Calculated properties

Calculations on BaSr2MgGe2O8 in P-3m1 (-4.5% isotropic strain within the (0001) plane) with DFT (PBE) yield a strain normal to the (0001) plane of 1.737 %. Calculations on Ag2CuIn in P3m1 (+1.5% isotropic strain within the (0001) plane) with DFT (PBEsol) yield a strain normal to the (0001) plane of -1.440 %. Calculations on NbW2C2N in P3m1 (+2% isotropic strain within the (0001) plane) with DFT-LDA yield a strain normal to the (0001) plane of -0.738 %. With r2SCAN meta-GGA, we obtain for LaPt3B in P6/mmm (-1.6% biaxial strain in the (0001) plane) a strain normal to the (0001) plane of 2.301 %. With DFT (PBEsol), we obtain for NiB in P63/mmc (+3% isotropic strain within the (0001) plane) a strain normal to the (0001) plane of -3.057 %. Calculations on Ga3V3N8 in P-6 (+2% isotropic strain within the (0001) plane) with DFT (PBEsol) yield a strain normal to the (0001) plane of -1.383 %. With DFT (PBE), we obtain for HfZrMo4N6 in R3 (+0.8% isotropic strain within the (0001) plane) a strain normal to the (0001) plane of -0.393 %. With DFT (PBE), we obtain for Hf2TiC3 in P-3m1 (+0.75% isotropic strain within the (0001) plane) a strain normal to the (0001) plane of -0.406 %.